First-principles data

Task: estimate the r²SCAN result for the (100) facet of lutetium aluminum garnet (Lu3Al5O12) (top layer half a plane of LuAl, then 2 O, from the bulk band edges).
Answer: CBM depth below vacuum 1.62 eV

Q: What does r²SCAN+rVV10 give for the Sr3Te2Se (10-12) surface [P-3m1] (top layer Sr3Te2Se, then Sr3Te2Se, from the bulk band edges)?
A: The CBM depth below vacuum is 2.53 eV.

Task: estimate the r²SCAN result for the (110) surface of SrMnSbF [P4/nmm] (ending in half a plane of MnF over SrSb, from the bulk band edges).
Answer: CBM depth below vacuum 2.95 eV

Task: estimate the HSE06 result for the (021) surface of AlPSe3S [P1] (ending in 2 Se over AlP, from the bulk band edges).
Answer: CBM depth below vacuum 4.52 eV

Q: What does r²SCAN give for the NaNb3O8 (011) surface [Ibam] (top layer O, then O and 2 O, from the bulk band edges)?
A: The CBM depth below vacuum is 4.90 eV.

Task: estimate the HSE06 result for the BaP10 (011) surface [Cmc2_1] (top layer 2 P, then 2 P and Ba, from the bulk band edges).
Answer: CBM depth below vacuum 3.25 eV

Q: What does r²SCAN+rVV10 give for the ordered Mg0.5Zn0.5Se (11-3) surface [Cm] (top layer MgZnSe2, then MgZnSe2, from the bulk band edges)?
A: The CBM depth below vacuum is 3.75 eV.

Task: estimate the r²SCAN+rVV10 result for the (10-10) surface of YAl3Cl12 [P3112] (ending in 2 Cl over 2 Al, 4 Cl, 2 Cl, Y (out of YCl2) and 4 Cl, from the bulk band edges).
Answer: CBM depth below vacuum 4.33 eV

Task: estimate the r²SCAN+rVV10 result for the ordered In0.25Ga0.75Sb (110) surface [P-43m] (top layer Ga2Sb2, then InGaSb2, from the bulk band edges).
Answer: CBM depth below vacuum 4.50 eV

Task: estimate the r²SCAN+U result for the (110) surface of Ni2P2O7 [C2/m] (ending in 2 O over Ni, from the bulk band edges).
Answer: CBM depth below vacuum 3.75 eV

Q: What does r²SCAN+rVV10 give for the (20-3) surface of Pb2CdO2Cl2 [C2/m] (ending in Pb over O, Cl and O, from the bulk band edges)?
A: The CBM depth below vacuum is 3.06 eV.

Task: estimate the r²SCAN result for the (001) surface of ZnSnP2 [P-4m2] (ending in half a plane of Zn over P, from the bulk band edges).
Answer: CBM depth below vacuum 3.97 eV
Experimentally, ZnSnP2 (chalcopyrite, I-42d) has an electron affinity of 4.25 eV.